r2SCAN meta-GGA predicts that ordered InSi0.5Ge0.5O3 (P31m) has an atomic volume of 14.1 Å³/atom.